Calculated properties

Task: estimate the optB88-vdW result for RuFe₂Nb₉ [C2/m] (+2% biaxial strain in (001), no Poisson relaxation).
Answer: theoretical band-gap energy 0.00 eV

Task: estimate the hybrid DFT (HSE06) result for cadmium(II) selenide [P3₁21] (remark: doubtful).
Answer: lowest optical phonon frequency at Γ (imaginary shown as negative) 13.20 cm^-1

Task: estimate the OFR2 result for Ni4AuAl3 [P4/mmm] (remark: doubtful: it includes the strain energy of another functional's geometry).
Answer: heat of formation -0.50 eV atom⁻¹

Q: What does DFT (PBEsol) give for MgHf4InN2 [P-6m2]?
A: The bulk modulus is 135 GPa.

Q: What does DFT (PBEsol) give for In2Al2GaP4As [Imm2]?
A: The estimated Vickers hardness (empirical correlation) is 5.948 GPa, the longitudinal sound velocity v_l (polycrystalline) is 5.615 km/s, the S-wave velocity of the polycrystalline material is 3.121 km/s and the Debye temperature from elastic constants is 365.6 K.

Q: What does DFT (PBEsol) give for aluminum orthoniobate [P2/c]?
A: The bulk modulus is 209 GPa.

Task: estimate the B1WC result for Cd2Hg3Zn3Te8 [P3m1].
Answer: theoretical band-gap energy 0.76 eV

Task: estimate the DFT (r2SCAN) result for HgCdMg₂Te₄ [P3m1].
Answer: heat of formation -0.71 eV atom⁻¹